CuBe2 [Fd-3m], (110) surface by PBE -> surface energy per unit area 2.24 J/m^2
Zr3Cu4Ge4 [Immm], (001) surface by r2SCAN -> surface energy per unit area 1.59 J/m^2
Ru2ZrSn (331) surface [#225] by r2SCAN -> surface energy per unit area 2.40 J/m^2
Ce(NH2)N [P-1], (01-2) surface by r2SCAN+rVV10 -> surface energy per unit area 0.62 J/m^2
LaNiIn (11-21) surface [#189], spin polarization neglected by r2SCAN -> surface energy per unit area 0.97 J/m^2
hexagonal K3Sb (10-11) surface by r2SCAN+rVV10 -> surface energy per unit area 0.31 J/m^2
TlInCl6 (021) surface [#5] by r2SCAN+rVV10 -> surface energy per unit area 0.24 J/m^2
La3Ru (001) surface [#62] by PBE -> surface energy per unit area 0.75 J/m^2
Mg3Ti2O5 (01-12) surface [#166] by r2SCAN -> surface energy per unit area 1.61 J/m^2
DyScS3 (100) surface [#62] by r2SCAN -> surface energy per unit area 0.86 J/m^2
IrBe (110) surface [#221] by r2SCAN -> surface energy per unit area 2.74 J/m^2
Ca2PrMg4Ge4 (011) surface [#71] by r2SCAN -> surface energy per unit area 0.67 J/m^2
SrAu (110) surface [#221] by PBE -> surface energy per unit area 0.50 J/m^2
LiPN2 (010) surface [#33] by r2SCAN -> surface energy per unit area 1.96 J/m^2
BeAl2O4 (210) surface [#227] by r2SCAN -> surface energy per unit area 2.07 J/m^2
Na3TaBr2F6 (11-20) surface [#147] by r2SCAN+rVV10 -> surface energy per unit area 0.24 J/m^2
SrTh2Au2Si4 (0001) surface [#187], different surface termination by PBE -> surface energy per unit area 1.09 J/m^2
CaNiSi2 [Cmcm], (110) surface, no spin by r2SCAN -> surface energy per unit area 1.13 J/m^2
BaSi2 (10-11) surface [#191] by r2SCAN+rVV10 -> surface energy per unit area 0.54 J/m^2
Au5Sn [R32], (0001) surface by PBE -> surface energy per unit area 0.62 J/m^2
Hf3Nb2Ga3 (11-22) surface [#193] by r2SCAN -> surface energy per unit area 2.22 J/m^2
CaPb2O5 (100) surface [#15] by r2SCAN+rVV10 -> surface energy per unit area 0.76 J/m^2
LaCu2 (0001) surface [#191] by PBE -> surface energy per unit area 1.02 J/m^2
Ba2AuAl (013) surface [#38] by r2SCAN -> surface energy per unit area 0.54 J/m^2